{"compound": "interstitial carbon near the 4H-SiC(11-20)/SiO2 interface", "system": "0.9 Å into the amorphous SiO2 from interface 1, bonded to 1 C + 1 O at charge +2, bonded to 1 O at charge -2", "method": "HSE06 hybrid DFT", "remark": "one site in one model; one charge is only metastable; includes a wider rearrangement of the stack; the defect moves or rebonds away from this site; not converged with the cell's size; its depth differs with its charge; this method missed its lab check", "0/-2 CTL referenced to the VBM of amorphous SiO2 [eV]": 5.65, "CTL (0/-2) depth below the a-SiO2 CBM [eV]": 1.83}
{"compound": "a Si vacancy near the interface of SiO2 on Si(001) under 1.5% biaxial tension", "system": "2.1 Å into the Si from interface 1, at a site bonded to 4 Si", "method": "HSE06 hybrid DFT", "remark": "one site in one model; a metastable level; the defect moves or rebonds away from this site; includes a wider rearrangement of the stack; this method missed its lab check", "+1/0 CTL referenced to the VBM of amorphous SiO2 [eV]": 3.57, "CTL (+1/0) depth below the a-SiO2 CBM [eV]": 3.90}
{"compound": "O vacancy near the amorphous SiO2/amorphous InGaZnO4 interface (model 2)", "system": "1.8 Å deep in the a-SiO2 layer measured from interface 2, bonded to 1 In and 1 Si", "method": "HSE06 hybrid DFT", "remark": "one site in one model; one charge is only metastable; not converged with the cell's size; this method missed its lab check", "+2/0 CTL referenced to the VBM of amorphous SiO2 [eV]": 3.62, "CTL (+2/0) depth below the a-SiO2 CBM [eV]": 3.85}